Computed values

Q: What does one-shot HSE06 on r2SCAN+rVV10 orbitals and geometries give for a slab model of the monoclinic Hf0.5Zr0.5O2 (-101) surface (P21/c, free-standing, 8 cation layers) (Hf and Zr occupying alternate planes, -3% equibiaxial strain, adsorbate-free) (remark: not checked against measurements)?
A: The surface energy (mean of both faces, relative to the equally strained crystal) is 1.33 J/m², the energy relative to the bulk monoclinic (P21/c) phase without strain is 401.2 meV per cation and the energy of the equally strained crystal that it was cut from relative to the bulk monoclinic (P21/c) phase without strain is 59.2 meV per cation.

Q: What does r2SCAN meta-GGA give for a Ga dangling bond (backed by three N) with Si in place of the Ga near the interface of Si3N4 on the polar faces of GaN (0.6 Å into the GaN from interface 1, the Ga face, (0001), of GaN against Si3N4) (remark: one site in one model; not checked against measurements)?
A: The passivation reaction energy (negative if exothermic) exchanging atoms with Si and α-Ga (Fermi level at mid-gap of GaN) is -0.27 eV.

Task: estimate the HSE06 hybrid DFT result for an In dangling bond (backed by two As and one O) with added Cl near the interface of HfO2 on In-terminated InAs(001) (0.2 Å into the InAs from interface 1, the upper cation-terminated (001) face of InAs against HfO2) (remark: one site in one model; the site was built around H, so may be tight; a lower structure may be missing; the passivant also bonds to other atoms; not checked against measurements).
Answer: binding energy (positive if bound) relative to a free Cl atom (charge 0 before and after) 3.31 eV, binding energy (positive if bound) relative to a free Cl atom (Fermi level at the VBM of InAs) 2.30 eV, binding energy (positive if bound) relative to a free Cl atom (Fermi level at mid-gap of InAs) 2.43 eV and binding energy (positive if bound) relative to a free Cl atom (Fermi level at the CBM of InAs) 2.55 eV

Task: estimate the LAK + Boltzmann transport with a constant mean free path result for Mg3Pt [P63/mmc] (r2SCAN structure) (remark: the same calculation in r2SCAN missed its lab check).
Answer: apparent carrier density from the size of the mean Hall coefficient at 295 K 35.8 ×10²² cm⁻³ and Hall mobility at 295 K per nm of mean free path 0.158 cm²/(V s)

Task: estimate the PBE0-D3(BJ)/SMD//B3LYP-D4 result for the aqueous reaction H2O + SiF(OH)(OSiH3)2 → SiH3(OH) + SiF(OH)2(OSiH3) (undissociated molecules at 1 mol/L in pure water, no explicit solvent) (remark: checked against only a few measurements).
Answer: Gibbs energy of reaction at 25 °C 5.2 kJ/mol

Task: estimate the harmonic transition-state theory on optB88-vdW//rev-vdW-DF2 result for the reaction SiI3N(C(CH3)(NCH3))(CH3)* → Me-amd* + SiI3* on Si-terminated NiSi2(111) (Me-amd: N,N'-dimethylacetamidinate) (remark: the same calculation in rev-vdW-DF2 missed its lab check on barriers; only an estimate, as no saddle converged).
Answer: log10 of the backward rate constant in s⁻¹ (300 °C, per site at unit coverages) -0.5 and log10 of the reaction probability per collision from the gas (300 °C) -0.4

Task: estimate the RPBE//r2SCAN+rVV10 result for the reaction H2(g) + CH3* → H* + CH4(g) (exchange with a surface group; the molecule's H atom bonds to the surface group's C atom, and the rest of the molecule stays on the surface) at a surface Ga atom on otherwise clean GaN(10-10) surface (with an H-terminated N neighbour, 1.32 nm² supercell) (remark: not checked against measurements).
Answer: adsorption energy before reaction (negative if bound) 0.06 eV, reaction energy (from the separated reactants to the separated products) 0.15 eV, reaction energy (from the separated reactants to the adsorbed products, before desorption) 0.26 eV and desorption energy of the gaseous product -0.12 eV

Task: estimate the HSE06 on r2SCAN geometries result for a Ga atom (neighbours O at 1.82, 1.86 and 1.96 Å; nearest metal In at 2.84 Å; 2.68 Å from the defect) with the most spin in its sphere at an O vacancy holding one H (charge 0; as H on metal; the missing O was bonded to 2 In and 1 Ga; nearest metals In at 1.9 Å, In at 2.0 Å, Ga at 2.7 Å, In at 3.4 Å and In at 3.6 Å) in non-crystalline In-Ga oxide of metal composition In:Ga = 2:1 (remark: a learned potential made the glass; it may ionize in a larger cell; this form is never the stable one in HSE06).
Answer: net s spin on the atom (in its PAW sphere) 0.117 electrons, net p spin on the atom (in its PAW sphere) 0.125 electrons and net d spin on the atom (in its PAW sphere) 0.011 electrons

Q: What does HSE06 on r2SCAN geometries give for a Ga atom (neighbours O at 1.85, 1.90, 1.91, 1.98 and 2.13 Å; nearest metal Ga at 2.91 Å; 5.05 Å from the defect) at an O vacancy holding one H (charge 0; as H on metal; the missing O was bonded to 1 In and 3 Ga; nearest metals Ga at 1.9 Å, Ga at 2.1 Å, In at 2.3 Å, Ga at 2.3 Å and In at 3.5 Å) in non-crystalline In-Ga oxide of metal composition In:Ga = 1:5 (remark: a learned potential made the glass; it may ionize in a larger cell; this form is never the stable one in HSE06)?
A: The net s spin on the atom (in its PAW sphere) is 0.006 electrons, the net p spin on the atom (in its PAW sphere) is 0.006 electrons and the net d spin on the atom (in its PAW sphere) is 0.001 electrons.

Q: What does DFT (PBEsol) give for the band of the O-H stretch of hydrogen-bonded OH bonded to two Al (the 3rd highest in wavenumber of 4 such; one mode per cell) at the reacting site before the step O-H* + O-MoF5* → (O)2MoF4* + HF (earlier: MoF6 binds at O-H and loses F as HF) on hydroxylated α-Al2O3(0001), with 15.3 bridging OH per nm² (1.4 nm² cell)?
A: The mean length of the stretching bonds is 0.983 Å.

Q: What does transition-state theory on rev-vdW-DF2//r2SCAN+rVV10 give for the reaction Mo(C6H6)2 → C12H11Mo* + H* (by C-H scission) at a full inhibitor layer of butanethiol (bound by BuSH → C4H9S* + ½ H2; 5.9 per nm²), less one molecule per cell, on bare molybdenum(110) (1.54 nm² supercell, gas pressure 10 Pa) (remark: not checked against measurements; a spectator ligand has slipped on or left its metal; a structure isn't fully relaxed; with estimated vibrations)?
A: The log10 of the reaction probability per collision (250 °C) is -29.9.

Q: What does r2SCAN meta-GGA give for a Zn atom (bonded to 4 O; 3.37 Å from the defect) at an O vacancy (charge +2; the missing O was bonded to 2 In and 1 Zn; nearest metals In at 2.1 Å, In at 2.4 Å, Zn at 2.7 Å, Ga at 3.1 Å and Zn at 3.4 Å) in amorphous In-Ga-Zn oxide (In:Ga:Zn = 2:1:2) (remark: not checked against measurements; a learned potential made the glass; without the cell's charged background, about 0.2 eV higher per unit of positive charge; with the core hole its sign may differ)?
A: The initial-state Zn 1s binding-energy shift (relative to its element's mean in the defect-free film) is 0.20 eV and the initial-state Zn 1s binding-energy shift (relative to the same atom without the defect) is 0.53 eV.

Q: What does rev-vdW-DF2//r2SCAN+rVV10 give for isopropoxodimethylaluminium adsorbed on a full inhibitor layer of (dimethylamino)trimethylsilane (bound by SiMe3(NMe2) → SiC5H14N* + ½ H2; 1.9 per nm²), less one molecule per cell, on bare ruthenium(0001) (1.57 nm² surface unit cell) (remark: not checked against measurements)?
A: The molecular adsorption energy (negative if bound) is -1.84 eV.

Q: What does transition-state theory on rev-vdW-DF2//r2SCAN+rVV10 give for isopropoxodimethylaluminium adsorbed on a full inhibitor layer of (dimethylamino)trimethylsilane (bound by SiMe3(NMe2) + H* → SiC3H9* + C2H7N; 2.8 per nm²), less one molecule per cell, on a-SiO2 (4.1 OH/nm²) (1.45 nm² surface unit cell) (remark: not checked against measurements; one patch of a glass that a learned potential made; the slab has a lower form; with estimated vibrations)?
A: The Arrhenius activation energy of molecular desorption (250 °C) is 0.88 eV, the log10 of the rate constant of molecular desorption in s⁻¹ (150 °C) is 9.5, the log10 of the rate constant of molecular desorption in s⁻¹ (250 °C) is 11.5 and the log10 of the rate constant of molecular desorption in s⁻¹ (350 °C) is 12.8.

Task: estimate the r2SCAN + T-matrix and Boltzmann transport result for interstitial Si in zinc-blende BP [F-43m] (charge +2, no free-carrier scattering, 1e20 defects/cm³) (remark: this method missed its lab check on dopants that give free carriers).
Answer: lattice thermal conductivity at 300 K (free paths limited by boundaries to 20 nm) 25.4 W/(m K), lattice thermal conductivity at 300 K (free paths limited by boundaries to 100 nm) 54.0 W/(m K) and lattice thermal conductivity at 300 K (free paths limited by boundaries to 1000 nm) 100 W/(m K)

Q: What does B3LYP-D4/C-PCM give for the cleavage of the Si–Si bond in the Si cluster model Si(SiH3)(OH)F-SiH3 by aqueous F⁻ (3 extra explicit H2O, [etchant] = 1 M, associative pathway) (remark: this method missed its lab check)?
A: The Gibbs energy rise at 25 °C (between the two points that set ωB97M-V's barrier) is 70.3 kJ/mol.

Task: estimate the transition-state theory on HSE06-D3(BJ)//r2SCAN+rVV10 result for the reaction O-[C4H12NSi]* + Hf(NMe2)4 → O-Hf(NMe2)3* + [C4H12NSi]NMe2 (Hf(NMe2)4 = tetrakis(dimethylamido)hafnium) at a full inhibitor layer of bis(dimethylamino)dimethylsilane (bound by SiMe2(NMe2)2 + H* → SiC4H12N* + C2H7N; 3.1 per nm²), less one molecule per cell, on a-Ta2O5 (4.7 OH/nm²) (1.27 nm² supercell, gas pressure 10 Pa) (remark: not checked against measurements; from a constrained structure, not a true saddle; one patch of a glass that a learned potential made; other bonds change too; the slab has a lower form; the true top may be higher; with estimated vibrations).
Answer: log10 of the net rate per site in s⁻¹, ignoring competing reactions (150 °C) -17.5, log10 of the net rate per site in s⁻¹, ignoring competing reactions (250 °C) -15.4 and log10 of the net rate per site in s⁻¹, ignoring competing reactions (350 °C) -14.0

Q: What does B2GP-PLYP-D3(BJ)//ωB97X-D3(BJ) give for the gas-phase dissociative electron attachment e⁻ + GaMe(AsH3) → Ga(AsH3)⁻ + CH3 (remark: not checked against measurements)?
A: The thermochemical threshold energy at 0 K is 2.22 eV.

Q: What does HSE06 (partly with r2SCAN force constants) + T-matrix and Boltzmann transport give for H_O in cubic In2O3 (1E20 defects/cc, defect charge +1, free-carrier scattering off) (remark: the same calculation in r2SCAN missed its lab check on dopants that give free carriers; rough, as an atom is too loosely held to be harmonic)?
A: The mean phonon-defect scattering rate from the mass change alone (0.5 THz) is 0.00024 ns⁻¹, the mean phonon-defect scattering rate from the mass change alone (1 THz) is 0.0036 ns⁻¹, the mean phonon-defect scattering rate from the mass change alone (1.5 THz) is 0.017 ns⁻¹, the mean phonon-defect scattering rate from the mass change alone (2 THz) is 0.050 ns⁻¹, the mean phonon-defect scattering rate from the mass change alone (3 THz) is 0.18 ns⁻¹ and the mean phonon-defect scattering rate from the mass change alone (4 THz) is 0.21 ns⁻¹.

Task: estimate the DD-r2SCAN + one-dimensional multiphonon theory with HSE06 coupling result for Sc_Hf in m-HfO2 (net magnetization 1 μB (q = 0), 0 μB (q = -1)) (remark: the same atoms are lower as another defect; the host also self-traps holes; from an extrapolated curve; near or past the s-wave limit, so it only shows fast capture; such values missed their lab check badly, and real capture can be far faster).
Answer: direct multiphonon capture cross-section at 300 K (hole capture at charge -1) 2.9e-12 cm²

Q: What does LAK on r2SCAN geometries give for an O atom (bonded to 2 In and 1 Zn; to 2 In and 2 Zn without the defect; 2.30 Å from the defect) at an O vacancy holding one H (charge +1; as H on metal; the missing O was bonded to 3 In and 1 Zn; nearest metals Zn at 2.0 Å, In at 2.1 Å, In at 2.2 Å, In at 2.7 Å and Zn at 2.8 Å) in non-crystalline In-Zn oxide of metal composition In:Zn = 1:3 (remark: such values missed their lab check; a learned potential made the glass; the sign means little, as η is near 1)?
A: The quadrupole coupling C_Q of ¹⁷O is 2.49 MHz.

Q: What does r2SCAN+rVV10//rev-vdW-DF2 give for C2H4(a) → CH2CH(a) + H(a) on the Rh(211) facet (remark: the same calculation in rev-vdW-DF2 missed its lab check; the slab's lower magnetic state isn't used)?
A: The activation barrier from the adsorbed reactant is 0.44 eV and the energy of the transition state relative to the gas-phase reactant is -1.43 eV.

Task: estimate the DFT-LDA result for silicon-doped tetragonal-phase HfO2 (P42/nmc), doping level 6.25% of cation sites (on a (111) polar-phase template at +1% epitaxial strain, in its own energetically favored orientation, one Hf30Si2O64 quasirandom configuration) (remark: the same calculation in r2SCAN+rVV10 missed its lab check; the tetragonal cell is distorted, and is tetragonal only on average).
Answer: energy relative to the polar Pca21 film -10.0 meV per formula unit

Task: estimate the PBE0-D3(BJ)//ωB97X-D3(BJ) result for the insertion channel of the gas-phase SiCl2 + WOF4 reaction leading to WO(SiCl2F)F3 (remark: the same calculation in ωB97M-V missed its lab check on activation energies).
Answer: activation enthalpy at 298 K (from separated reactants, singlet path) -20.7 kJ/mol

Q: What does PBE0-D3(BJ)//ωB97X-D3(BJ) give for the gas-phase dissociative ionization e⁻ + Mo(NtBu)Br → MoBr⁺ + NtBu + 2 e⁻ (remark: not checked against measurements)?
A: The thermochemical threshold energy at 0 K is 12.52 eV.

Q: What does CCSD(T)//ωB97X-D3(BJ) give for the gas-phase ligand exchange Cu(Me-amd) + Al(CH3)3 → Cu(CH3) + Al(Me-amd)(CH3)2 (Me-amd: N,N'-dimethylacetamidinate) (remark: not checked against measurements)?
A: The reaction enthalpy at 298 K is -116.0 kJ/mol.

Task: estimate the r2SCAN+rVV10 result for platinum cluster (n = 2) on a bare theta-phase TaN(0001) substrate with an tantalum-terminated surface (most stable structure located, not reacted with the substrate) (remark: this method missed its lab check; the program warned about an electronic state; the slab's magnetism may be an artefact).
Answer: binding energy per atom against isolated adatoms (positive if bound) -0.06 eV, energy to detach one atom as an isolated adatom -0.13 eV, energy per atom relative to the bulk metal -1.33 eV and binding energy per atom against free atoms (positive if bound) 7.44 eV

Q: What does r2SCAN with a full core hole give for an O atom (neighbours Zn at 1.94 Å (which has 4 O), Ga at 1.99 Å (5 O), In at 2.19 Å (6 O), In at 2.37 Å (6 O); 1.52 Å from the defect) at an O vacancy (charge +2; the missing O was bonded to 3 In and 1 Zn; nearest metals Zn at 2.1 Å, In at 2.2 Å, In at 2.3 Å, In at 2.3 Å and Ga at 3.4 Å) in amorphous InGaZnO_x (In/Ga/Zn molar ratio 10/1/1) (remark: such values missed their lab check; a learned potential made the glass)?
A: The shift of the onset of the O K-edge absorption (relative to the same atom without the defect) is 0.29 eV and the shift of the centroid of the O K-edge absorption (relative to the same atom without the defect) is -0.34 eV.

Task: estimate the DFT (PBEsol) result for L21 AlPd2Sc (remark: not checked against measurements; the phonons aren't converged; the lattice has imaginary phonons at 295 K in one or more functionals).
Answer: product ρλ of resistivity and mean free path (constant mean free path) 9.61 ×10⁻¹⁶ Ω m²

Task: estimate the r2SCAN meta-GGA result for Al2IrLi [Fm-3m] (remark: not checked against measurements).
Answer: electron-phonon coupling constant λ 0.476, transport electron-phonon coupling constant λ_tr 0.474 and logarithmic average phonon energy ω_log 17.1 meV

Task: estimate the RPBE//rev-vdW-DF2 result for cyclo[CH2CH2CH2CHCH]* → cyclo[CH2CH2CHCHCH]* + H* on the Si-terminated (111) surface of CoSi2 (remark: not checked against measurements).
Answer: reaction energy (each species adsorbed separately) 0.22 eV

Task: estimate the PBEsol ΔSCF on HSE06 geometries result for an O atom (bonded to 2 Si at 1.60 to 1.65 Å with an angle of 151°; 3.9 Å from the defect's centre; 0.9 Å into the amorphous SiO2 from the interface) at a Si dangling bond (backed by three Si, a centre of the Pb family) (charge 0; spin moment 1 μB; 0.8 Å into the Si from the interface) in a stack of SiO2-covered Si(111) (remark: atoms' shifts narrowly missed their lab check; one small model of the interface; the mean of any spin-split line).
Answer: core-level O 1s binding-energy shift (relative to the same atom without the defect) -0.02 eV